* a 5-layer stack of MoS2 in AbA BcB AbA BcB CaC stacking, sites lettered from the bottom, anions in capitals: rev-vdW-DF2 (remark: not checked against measurements) site-averaged electrostatic potential difference φ_2 − φ_1 (layers indexed bottom to top) -51.2 mV, site-averaged electrostatic potential difference φ_3 − φ_2 (layers indexed bottom to top) 60.2 mV, site-averaged electrostatic potential difference φ_4 − φ_3 (layers indexed bottom to top) -62.0 mV, site-averaged electrostatic potential difference φ_5 − φ_4 (layers indexed bottom to top) -71.2 mV
* a 5-layer stack of WSe2 in AbA CaC BcB CbC BcB stacking, sites lettered from the bottom, anions in capitals: r2SCAN+rVV10 (remark: not checked against measurements) site-averaged electrostatic potential difference φ_2 − φ_1 (layers indexed bottom to top) 54.3 mV, interlayer charge transfer (electrons moving from layer 1 up to layer 2) -1.48 ×10¹² cm⁻², site-averaged electrostatic potential difference φ_3 − φ_2 (layers indexed bottom to top) 48.1 mV, interlayer charge transfer (electrons moving from layer 2 up to layer 3) -1.45 ×10¹² cm⁻², site-averaged electrostatic potential difference φ_4 − φ_3 (layers indexed bottom to top) 0.2 mV, interlayer charge transfer (electrons moving from layer 3 up to layer 4) 0.02 ×10¹² cm⁻²